{"compound": "B4 Hf2 N4 Zr5", "space_group": "R-3m", "method": "DFT (PBEsol)", "cell volume per atom [Å³/atom]": 12}